DFT results

r2SCAN+rVV10 run on Si(110), with one H on each top Si atom, etch step (*Si)(*SiH)SiCl2 + HCl(g) → (*SiH)SiCl3 + *SiH (HCl breaking the Si-Si back bond; once the site has reacted with 1 HCl), 1.25 nm² cell (remark: its k-points omit Γ, so the gap may be too wide) finished: slab HOMO energy vs. vacuum before the reaction step = -5.55 eV, lowest unoccupied orbital energy of the initial slab on the absolute vacuum scale = -3.52 eV
r2SCAN+rVV10 run on amorphous MoO3 with 4.1 OH per nm² (a model of molybdenum's native oxide), inhibitor layer of aniline (bound by aniline + OH* → C6H6N* + H2O), 1.46 nm² cell, 0.7 molecules per nm² (remark: one patch of a glass that a learned potential made; this layer may not form) finished: highest occupied level of the slab relative to vacuum = -6.13 eV, E_LUMO of the slab relative to E_vac = -5.31 eV
r2SCAN+rVV10 run on single-silanol-terminated (101) surface of α-cristobalite SiO2 with a hydroxyl density of 4.9 nm⁻², etch step (*O)3SiBr + HF(g) → (*O)2SiBrF + *OH (HF breaking the Si-O back bond), 1.63 nm² surface cell finished: slab HOMO energy vs. vacuum before the reaction step = -7.97 eV, lowest unoccupied orbital energy of the initial slab on the absolute vacuum scale = -1.59 eV, change in surface-normal dipole per cell with products adsorbed vs. the pre-reaction surface (outward positive) = 0.14 e Å
r2SCAN+rVV10 run on OH/NH-terminated β-Si3N4(0001) (6.0 OH/nm², 6.0 NH/nm²), etch step (*N)2(*NH)Si(OH) + HF(g) + NH3(g) → (*N)(*NH)SiF(OH) + *NH + NH3(g) (HF breaking the Si-N back bond (to *N), with NH3 as the proton's relay), 1.50 nm² surface cell (remark: one edge is a state of the slab's back; the surface is metastable, as it has a lower form) finished: slab HOMO energy vs. vacuum before the reaction step = -6.62 eV, lowest unoccupied orbital energy of the initial slab on the absolute vacuum scale = -1.99 eV, highest occupied energy level of the slab relative to vacuum after the reaction step and removal of any gaseous product = -6.40 eV, vacuum-referenced energy of the slab's lowest unoccupied state after reaction and desorption of any volatile product = -1.76 eV